{"formula": "Sn2Ge2TeSe3", "sg": "Cm", "xc": "MACE-MPA-0 (machine-learned potential)", "ΔHf [eV/atom]": -0.3}
{"formula": "zinc-blende Si0.5Ge0.5", "case": "(110) slab, 7.9 Å film with H-terminated surfaces", "xc": "HSE06@PBE", "conduction band minimum below the vacuum level [eV]": 3.1}
{"formula": "ordered W0.5Mo0.5Te2", "sg": "Pmma, no. 51", "case": "2D slab, number of layers: 1", "xc": "rVV10", "IP [eV]": 4.9}
{"formula": "ZrVWC2", "sg": "R3m", "case": "(11-20) surface, 6.2 Å film", "xc": "r2SCAN meta-GGA", "remark": "doubtful: it includes the strain energy of another functional's geometry", "surface energy per unit area [J m-2]": 3.0}
{"formula": "Y2AlSi2", "sg": "C2/m, no. 12", "case": "Ga_{Si}, substituted fraction x = 1/14", "xc": "r2SCAN meta-GGA", "density of electronic states g(E) within roughly 0.4 eV on either side of the Fermi level [states/eV per atom]": 0.422}
{"formula": "Mg3S2Se", "sg": "P31m, no. 157", "xc": "DFT (PBE)", "remark": "doubtful: it includes the strain energy of another functional's geometry", "ΔHf [eV/atom]": -1.4}
{"formula": "Cu2Al3", "sg": "P-3m1", "case": "(10-10) surface, 7.2 Å film", "xc": "DFT-LDA", "density of electronic states g(E) within roughly 0.2 eV on either side of the Fermi level [states/eV per atom]": 0.411}
{"formula": "NbWS4", "sg": "Pmma, no. 51", "case": "2D slab, layer count 2", "xc": "rev-vdW-DF2", "cleavage energy Ecl [J m-2]": 0.4}
{"formula": "ordered In0.75Al0.25N", "sg": "Pm, no. 6", "xc": "DFT (PBEsol)", "volume per atom [A^3/atom]": 14}
{"formula": "WRuO4", "sg": "Cmmm, no. 65", "case": "(100) slab, 13.6 Å thick layer", "xc": "DFT (PBE)", "surface energy per unit area [J m-2]": 1.2}
{"formula": "BiSbTe3", "sg": "R3m, no. 160", "case": "2D slab, layer count 3", "xc": "PBE+D3", "remark": "doubtful", "IP [eV]": 4.6}
{"formula": "GaSe (gallium selenide)", "case": "2D slab", "xc": "DFT-LDA", "remark": "doubtful: it includes the strain energy of another functional's geometry", "ΔHf [eV/atom]": -0.5}
{"formula": "In3GaSe3S", "sg": "P3m1, no. 156", "case": "Te_{S}, substituted fraction x = 1/4", "xc": "PBE+D3(BJ)", "energy of substitution [eV]": 0.8}
{"formula": "ordered WS1.5Se0.5", "sg": "Pm, no. 6", "xc": "PBE+D3(BJ)", "average interlayer spacing [angstrom]": 6.172}
{"formula": "Fe2Pt3Ni", "sg": "P2/m, no. 10", "case": "(001) slab, 6.6 Å thick layer", "xc": "WC", "total magnetic moment per atom [Bohr magnetons per atom]": 1.4}
{"formula": "Ta3NbC4", "sg": "Pmmm", "case": "neutral C vacancy (site 1 of 3), 32-atom cell", "xc": "LAK", "density of electronic states g(E) within roughly 0.4 eV on either side of the Fermi level [states/eV per atom]": 0.310}
{"formula": "211 MAX phase Nb2AlC", "case": "Hf_{Nb}, substituted fraction x = 1/16", "xc": "r2SCAN meta-GGA", "density of electronic states g(E) within roughly 0.4 eV on either side of the Fermi level [states/eV per atom]": 0.336}
{"formula": "Cs2O (cesium oxide)", "sg": "R-3m, no. 166", "case": "(11-20) slab, 8.5 Å thick layer", "xc": "DFT-LDA", "IP [eV]": 1.9}
{"formula": "Sc2TiSiO7", "sg": "Cm", "case": "(010) surface, 4.3 Å film", "xc": "rigid-ion Morse (force field)", "surface energy per unit area [J m-2]": 1.6}
{"formula": "CoNiGe2", "sg": "Pmc21, no. 26", "case": "(010) slab, 17.8 Å thick layer", "xc": "DFT (PBE)", "surface energy per unit area [J m-2]": 1.8}
{"formula": "ordered MoS0.25Se1.75", "sg": "Pm, no. 6", "case": "neutral Se_{Mo} (site 1 of 4), 24 atoms/cell", "xc": "PBE+D3(BJ)", "average displacement of first-nearest-neighbor atoms away from the defect site [angstrom]": 0.093, "max. displacement of host atoms [angstrom]": 0.200}
{"formula": "NbMoN2", "sg": "P-6m2, no. 187", "case": "C_{N} (next to 3 Mo and 3 Nb), 25% C-doped", "xc": "DFT (PBE)", "density of electronic states g(E) within roughly 0.4 eV on either side of the Fermi level [states/eV per atom]": 0.296}
{"formula": "CaBi2", "sg": "Cmcm", "case": "(001) surface, 11.3 Å film", "xc": "DFT-LDA", "density of electronic states g(E) within roughly 0.2 eV on either side of the Fermi level [states/eV per atom]": 0.641}
{"formula": "Cd3Se2S", "sg": "Cmc21, no. 36", "case": "(010) slab, 11.0 Å thick layer", "xc": "r2SCAN meta-GGA", "IP [eV]": 6.0}